First-principles data

Nb₃CN₂ (Amm2, no. 38), (010) face, 18.3 Å thick by DFT-PBEsol -> γ_surf 3.40 J/m2
ordered Hf₀.₅Zr₀.₅O₂ (P4̄2₁m, no. 113), (001) face, 19.3 Å thick by DFT-PBE (remark: doubtful: it includes the strain energy of another functional's geometry) -> γ_surf 1.65 J/m2
Ga2PAs (P3m1), (11-20) surface, 4.0 Å film by DFT-PBE -> γ_surf 0.45 J/m2
PbSi₅C₆ (P31m, no. 157), (101̄0) face, 9.6 Å thick by SevenNet-l3i5+D3(BJ) (machine-learned potential) -> γ_surf 2.95 J/m2
scandium gallium magnesium oxide ScGaMgO₄ (R3m, no. 160), (112̄0) face, 6.7 Å thick by revTPSS (remark: doubtful: it includes the strain energy of another functional's geometry) -> γ_surf 1.22 J/m2
cobalt hafnium silicide Co₂HfSi₂ (I4/mmm, no. 139), (100) face, 3.7 Å thick by SCAN (remark: doubtful: it includes the strain energy of another functional's geometry) -> γ_surf 2.64 J/m2
lithium aluminum gallium oxide Li₃Al₂GaO₆ (P31m, no. 157), (101̄0) face, 4.6 Å thick by DFT (r2SCAN) (remark: doubtful: it includes the strain energy of another functional's geometry) -> γ_surf 1.32 J/m2
Pb₆S₅Se (P3̄m1, no. 164), (101̄0) face, 7.4 Å thick by PET-OMAD-S (machine-learned potential) -> γ_surf 0.43 J/m2
TiO₂-II, (010) face, 11.2 Å thick by DFT-PBE -> γ_surf 0.80 J/m2 [experiment: TiO2 (rutile, P42/mnm): mean surface energy 2.2 J/m² (calorimetry)]
FeB-type YPt, (100) face, 10.4 Å thick by DFT (r2SCAN) (remark: doubtful: it includes the strain energy of another functional's geometry) -> γ_surf 1.42 J/m2
GeSn₂N₄ (P2₁/m, no. 11), (010) face, 6.6 Å thick by vdW-DF-cx (remark: doubtful: it includes the strain energy of another functional's geometry) -> γ_surf 1.64 J/m2
Na₃Cl₂I (P3̄m1, no. 164), (112̄0) face, 8.5 Å thick by PET-OMAD-S+D3(BJ) (machine-learned potential) -> γ_surf 0.45 J/m2
niobium arsenide NbAs (I4₁md, no. 109), (110) face, 7.3 Å thick by PET-OMat-S (machine-learned potential) -> γ_surf 1.85 J/m2
ordered ZrSi₀.₅Ge₀.₅ (Pmn2₁, no. 31), (010) face, 14.0 Å thick by DFT-PBEsol -> γ_surf 2.29 J/m2
ordered In₀.₈Ga₀.₂Sb (Imm2, no. 44), (100) face, 9.1 Å thick by PW91 (remark: doubtful: it includes the strain energy of another functional's geometry) -> γ_surf 0.39 J/m2
NiFe (R-3m), (10-10) surface, 3.6 Å film by SevenNet-0 (machine-learned potential) -> γ_surf 2.17 J/m2
Ga₂SbBi (R3m, no. 160), (112̄0) face, 11.2 Å thick by PET-OMAD-S (machine-learned potential) -> γ_surf 0.42 J/m2
intermetallic CoAg (R3̄m, no. 166), (112̄0) face, 9.5 Å thick by MACE-MPA-0 (machine-learned potential) -> γ_surf 0.91 J/m2
cotunnite HfO2 (Pnma), (001) surface, 13.0 Å film by DFT-PBE -> γ_surf 0.88 J/m2
Mn (P4132), (001) surface, 4.4 Å film by DFT-PBE (remark: doubtful: it includes the strain energy of another functional's geometry) -> γ_surf 3.29 J/m2
ordered In₀.₈Ga₀.₂Te (C2/m, no. 12), (100) face, 18.6 Å thick by DFT (r2SCAN) (remark: doubtful: it includes the strain energy of another functional's geometry) -> γ_surf 0.28 J/m2
ordered Ga₀.₆In₀.₄Sb (R3m, no. 160), (112̄0) face, 4.4 Å thick by DFT (LDA) (remark: doubtful: it includes the strain energy of another functional's geometry) -> γ_surf 0.50 J/m2
ordered Al₀.₅Ga₀.₅N (P3m1, no. 156), (112̄0) face, 4.7 Å thick by DFT-PBE (remark: doubtful: it includes the strain energy of another functional's geometry) -> γ_surf 2.07 J/m2
B2 CoFe, (110) face, 8.0 Å thick by DFT-PBE -> γ_surf 2.31 J/m2
intermetallic Li₃Bi (P6₃/mmc, no. 194), (0001) face, 12.7 Å thick by PET-MAD-S 1.6 (machine-learned potential) -> γ_surf 0.39 J/m2
SbSe₃ (P4/mmm, no. 123), (100) face, 11.6 Å thick by DFT (r2SCAN) (remark: doubtful: it includes the strain energy of another functional's geometry) -> γ_surf 0.07 J/m2
platinum chromium antimonide PtCrSb₂ (P3̄m1, no. 164), (101̄0) face, 7.1 Å thick by DFT-PBEsol -> γ_surf 0.86 J/m2
MoAlB MAB phase, (001) face, 9.3 Å thick by r2SCAN+rVV10 (remark: doubtful: it includes the strain energy of another functional's geometry) -> γ_surf 3.23 J/m2
intermetallic RuPt (Pmn2₁, no. 31), (100) face, 8.2 Å thick by DFT-PBEsol -> γ_surf 2.89 J/m2
CO2 (P3121), (0001) surface, 6.1 Å film by PBE+D3(BJ) (remark: doubtful: it includes the strain energy of another functional's geometry) -> γ_surf -0.90 J/m2
rutile GeO2 (P42/mnm), (100) surface, 4.4 Å film by DFT (LDA) (remark: doubtful: it includes the strain energy of another functional's geometry) -> γ_surf 1.27 J/m2
ordered PbSe₀.₅Te₀.₅ (R3̄m, no. 166), (112̄0) face, 8.8 Å thick by PET-OMAD-S (machine-learned potential) -> γ_surf 0.32 J/m2